Calculated properties

## PaBa2KO5 (space group Immm, #71)
DFT (r2SCAN) results
m_e* along a: 1.1 mₑ
electron effective mass along [010]: 1.6 mₑ
electron mass parallel to the c-axis: 2.1 mₑ

## CeSe2S (space group P21/m, #11)
r2SCAN+rVV10 results
electron effective mass along [010]: 8.9 mₑ
m_e* along a: 14 mₑ

## Re2NaKO8 (space group C2/m, #12)
DFT (r2SCAN) results
effective electron mass at 16° to the a direction: 4.0 mₑ
electron effective mass at 16° from c*: 6.7 mₑ
electron effective mass along [010]: 7.5 mₑ

## RhRbSeS (space group R3m, #160)
DFT (r2SCAN) results
effective mass of electrons in the (001) plane: 0.34 mₑ
electron mass parallel to the c-axis: 0.66 mₑ

## CrMoO4Cl (space group C2/m)
r2SCAN+U results
electron effective mass along [010]: 4.2 mₑ
electron m* at 11° relative to the c axis: 9.7 mₑ
conduction-band effective mass 11° off the bc-plane normal: 16 mₑ

## USrRbCl6 (space group P-31c, #163)
r2SCAN+U results
effective mass of electrons in the (001) plane: 17 mₑ

## Ta2AcRbO7 (space group P4/mmm, #123)
DFT (r2SCAN) results
effective mass of electrons in the (001) plane: 0.38 mₑ

## Sc2TiO5 (space group Cmc21)
DFT (r2SCAN) results
m_e* along a: 1.3 mₑ
electron mass parallel to the c-axis: 10 mₑ